At the scalar-relativistic MP2 level, an isolated pair of neutral C and Sc atoms (lowest electronic state found, head-on collision, by centre-of-mass energy) (remark: not checked against measurements) shows a distance of closest approach (at 1000 eV) of 0.3238 Å and a distance of closest approach (at 3000 eV) of 0.1955 Å.

At the scalar-relativistic LDA level, an isolated neutral Ag–Te atom pair (lowest state found, impact parameter b = 0, vs. Ecm) (remark: not checked against measurements) shows a distance of closest approach (at 1000 eV) of 0.721 Å and a distance of closest approach (at 3000 eV) of 0.522 Å.

At the scalar-relativistic Hartree-Fock level, an isolated neutral Al–Cd atom pair (lowest state found, impact parameter b = 0, vs. Ecm) (remark: not checked against measurements) shows a distance of closest approach (at 1000 eV) of 0.529 Å and a distance of closest approach (at 3000 eV) of 0.3578 Å.

At the scalar-relativistic ωB97M-V level, an isolated neutral Rh–Ag atom pair (lowest state found, impact parameter b = 0, vs. Ecm) (remark: not checked against measurements) shows a distance of closest approach (at 1000 eV) of 0.699 Å and a distance of closest approach (at 3000 eV) of 0.502 Å.

At the scalar-relativistic Hartree-Fock level, an isolated neutral Si–Mn atom pair (lowest state found, impact parameter b = 0, vs. Ecm) (remark: not checked against measurements) shows a distance of closest approach (at 1000 eV) of 0.4474 Å and a distance of closest approach (at 3000 eV) of 0.2948 Å.

According to scalar-relativistic LDA, an isolated system of two neutral chlorine atoms (lowest state found, impact parameter b = 0, vs. Ecm) (remark: not checked against measurements) has a distance of closest approach (at 1 eV) of 1.531 Å, a distance of closest approach (at 3 eV) of 1.474 Å, a distance of closest approach (at 10 eV) of 1.347 Å, a distance of closest approach (at 30 eV) of 1.173 Å, a distance of closest approach (at 100 eV) of 0.939 Å and a distance of closest approach (at 300 eV) of 0.679 Å.

According to scalar-relativistic LDA, an isolated neutral Li–Rh atom pair (lowest state found, impact parameter b = 0, vs. Ecm) (remark: not checked against measurements) has a distance of closest approach (at 1000 eV) of 0.3206 Å and a distance of closest approach (at 3000 eV) of 0.188 Å.

According to scalar-relativistic MP2, an isolated neutral V–Cs atom pair (lowest state found, impact parameter b = 0, vs. Ecm) (remark: not checked against measurements; less sure, as one determinant describes the pair poorly) has a distance of closest approach (at 1 eV) of 2.243 Å, a distance of closest approach (at 10 eV) of 1.723 Å and a distance of closest approach (at 30 eV) of 1.446 Å.

At the scalar-relativistic MP2 level, an isolated neutral H–Ga atom pair (lowest state found, impact parameter b = 0, vs. Ecm) (remark: not checked against measurements) shows a distance of closest approach (at 1000 eV) of 0.1628 Å and a distance of closest approach (at 3000 eV) of 0.0828 Å.

At the scalar-relativistic MP2 level, an isolated neutral Kr–Au atom pair (lowest state found, impact parameter b = 0, vs. Ecm) (remark: not checked against measurements) shows a distance of closest approach (at 1 eV) of 2.256 Å, a distance of closest approach (at 3 eV) of 2.002 Å, a distance of closest approach (at 10 eV) of 1.728 Å, a distance of closest approach (at 30 eV) of 1.474 Å, a distance of closest approach (at 100 eV) of 1.194 Å and a distance of closest approach (at 300 eV) of 0.953 Å.

At the scalar-relativistic CCSD(T) level, an isolated neutral Co–Pd atom pair (lowest state found, impact parameter b = 0, vs. Ecm) (remark: not checked against measurements; less sure, as one determinant describes the pair poorly) shows a distance of closest approach (at 1 eV) of 1.786 Å, a distance of closest approach (at 3 eV) of 1.681 Å and a distance of closest approach (at 10 eV) of 1.500 Å.

At the scalar-relativistic ωB97M-V level, an isolated neutral Sr–Ag atom pair (lowest state found, impact parameter b = 0, vs. Ecm) (remark: not checked against measurements) shows a distance of closest approach (at 1000 eV) of 0.677 Å and a distance of closest approach (at 3000 eV) of 0.4777 Å.

According to scalar-relativistic Hartree-Fock, an isolated neutral S–Ni atom pair (lowest state found, impact parameter b = 0, vs. Ecm) (remark: not checked against measurements) has a distance of closest approach (at 1 eV) of 1.793 Å, a distance of closest approach (at 3 eV) of 1.644 Å, a distance of closest approach (at 10 eV) of 1.412 Å, a distance of closest approach (at 30 eV) of 1.155 Å, a distance of closest approach (at 100 eV) of 0.886 Å and a distance of closest approach (at 300 eV) of 0.687 Å.

At the scalar-relativistic MP2 level, an isolated neutral P–Au atom pair (lowest state found, impact parameter b = 0, vs. Ecm) (remark: not checked against measurements) shows a distance of closest approach (at 1000 eV) of 0.588 Å.

At the scalar-relativistic PBE0 level, an isolated neutral In–La atom pair (lowest state found, impact parameter b = 0, vs. Ecm) (remark: not checked against measurements) shows a distance of closest approach (at 1000 eV) of 0.735 Å and a distance of closest approach (at 3000 eV) of 0.531 Å.

According to scalar-relativistic ωB97M-V, an isolated pair of neutral C and I atoms (lowest electronic state found, head-on collision, by centre-of-mass energy) (remark: not checked against measurements) has a distance of closest approach (at 1 eV) of 1.565 Å, a distance of closest approach (at 3 eV) of 1.498 Å, a distance of closest approach (at 10 eV) of 1.356 Å, a distance of closest approach (at 30 eV) of 1.166 Å, a distance of closest approach (at 100 eV) of 0.901 Å and a distance of closest approach (at 300 eV) of 0.656 Å.